crystal	space group	case	method	calculated bandgap [eV]
SiBPO6	P212121	start: r²SCAN	GW (G₀W₀@r2SCAN)	10.54